{"formula": "Mo3Si", "sg": "Pm-3n", "case": "Cr3Si-type structure, in shear on (001) along [110], other stresses relaxed", "xc": "DFT (r2SCAN)", "volumetric strain at a shear strain of 1.4% [%]": 0.0, "volumetric strain at a shear strain of 3.5% [%]": 0.0, "volumetric strain at a shear strain of 7% [%]": 0.2, "volumetric strain at a shear strain of 10.5% [%]": 0.4, "volumetric strain at a shear strain of 14% [%]": 0.8, "volumetric strain at a shear strain of 17.5% [%]": 1.2}
{"formula": "indium(III) phosphide", "sg": "#186", "case": "WZ, [2-1-10] tension, other σij = 0", "xc": "DFT (r2SCAN)", "volume change at 1% tensile strain [%]": 0.5, "volume change at 2.5% tensile strain [%]": 1.1, "volume change at 5% tensile strain [%]": 2.1, "volume change at 7.5% tensile strain [%]": 2.9, "volume change at 10% tensile strain [%]": 3.7, "volume change at 12.5% tensile strain [%]": 4.2}
{"formula": "platinum dialuminide", "sg": "#225", "case": "cubic fluorite, shear plane (111), shear direction [11-2], all other σij = 0", "xc": "DFT (r2SCAN)", "remark": "past the first instability in r2SCAN", "volumetric strain at a shear strain of 35% [%]": -3.1}
{"formula": "P", "sg": "Cmce", "case": "black-phosphorus-type structure, axes a < c < b, in tension along [001], other stresses relaxed", "xc": "r²SCAN+rVV10", "volume change at 30% tensile strain [%]": 17.6, "volume change at 32.5% tensile strain [%]": 16.1}
{"formula": "Mo", "sg": "Im-3m", "case": "ordered alloy with Re on 1 of 16 Mo sites, neutral Mo15Re cell of symmetry Pm-3m, in tension along [100], other stresses relaxed", "xc": "DFT (r2SCAN)", "volume change at 13.8% tensile strain [%]": 5.2, "volume change at 15% tensile strain [%]": 5.2}
{"formula": "TaAl3", "sg": "I4/mmm", "case": "D022 structure, in shear on (110) along [1-10], other stresses relaxed", "xc": "DFT (r2SCAN)", "remark": "past the first instability in r2SCAN", "volumetric strain at a shear strain of 17.5% [%]": 0.8, "volumetric strain at a shear strain of 18.8% [%]": 0.9, "volumetric strain at a shear strain of 21% [%]": 1.2, "volumetric strain at a shear strain of 24.5% [%]": 1.5}
{"formula": "cobalt monoaluminide", "sg": "#221", "case": "[111] compression with full transverse and shear relaxation", "xc": "DFT (r2SCAN)", "change in volume when compressed to 0.8% strain [%]": -0.5, "change in volume when compressed to 2% strain [%]": -1.3, "change in volume when compressed to 4% strain [%]": -2.7, "change in volume when compressed to 6% strain [%]": -4.0, "change in volume when compressed to 8% strain [%]": -5.3, "change in volume when compressed to 10% strain [%]": -6.7}
{"formula": "ruthenium metal", "sg": "#225", "case": "relaxed [100] tensile loading at a fixed hydrostatic pressure of −2 GPa, stress and strain measured from equilibrium at that pressure", "xc": "DFT (r2SCAN)", "remark": "past the first instability in r2SCAN", "volume change at 22.5% tensile strain [%]": 10.9, "volume change at 25% tensile strain [%]": 12.0, "volume change at 27.5% tensile strain [%]": 13.2, "volume change at 30% tensile strain [%]": 14.4}
{"formula": "elemental iron", "sg": "#229", "case": "(123)[-1-11] shear loading, all other σij = 0", "xc": "DFT (PBEsol)", "volumetric strain at a shear strain of 1.4% [%]": 0.0, "volumetric strain at a shear strain of 3.5% [%]": 0.0, "volumetric strain at a shear strain of 7% [%]": 0.2, "volumetric strain at a shear strain of 10.5% [%]": 0.5, "volumetric strain at a shear strain of 14% [%]": 0.9, "volumetric strain at a shear strain of 17.5% [%]": 1.3}
{"formula": "purple gold", "sg": "#225", "case": "cubic fluorite, shear plane (111), shear direction [11-2], all other σij = 0", "xc": "DFT (r2SCAN)", "volumetric strain at a shear strain of 1.4% [%]": 0.0, "volumetric strain at a shear strain of 3.5% [%]": 0.0, "volumetric strain at a shear strain of 7% [%]": 0.0, "volumetric strain at a shear strain of 10.5% [%]": 0.1, "volumetric strain at a shear strain of 14% [%]": 0.2, "volumetric strain at a shear strain of 17.5% [%]": 0.4}
{"formula": "CdSe", "sg": "F-43m", "case": "in shear on (111) along [11-2], other stresses relaxed", "xc": "DFT (r2SCAN)", "volumetric strain at a shear strain of 1.4% [%]": 0.0, "volumetric strain at a shear strain of 3.5% [%]": -0.1, "volumetric strain at a shear strain of 7% [%]": -0.2, "volumetric strain at a shear strain of 10.5% [%]": -0.5, "volumetric strain at a shear strain of 14% [%]": -0.8, "volumetric strain at a shear strain of 17.5% [%]": -1.3}
{"formula": "trinickel aluminide", "sg": "#221", "case": "L12, pulled along [100], free to relax laterally and in shear", "xc": "DFT (PBEsol)", "remark": "past the first instability in PBEsol", "volume change at 27.5% tensile strain [%]": 13.7, "volume change at 30% tensile strain [%]": 15.6, "volume change at 32.5% tensile strain [%]": 17.2, "volume change at 35% tensile strain [%]": 19.0, "volume change at 37.5% tensile strain [%]": 20.7, "volume change at 40% tensile strain [%]": 22.6}
{"formula": "gallium(III) antimonide", "sg": "#216", "case": "sheared along [11-2] on (111) with all other stress components relaxed to a constant 2 GPa hydrostatic tension, stress and strain in excess of their hydrostatic values", "xc": "DFT (r2SCAN)", "volumetric strain at a shear strain of 42% [%]": -4.7, "volumetric strain at a shear strain of 45.5% [%]": -5.6}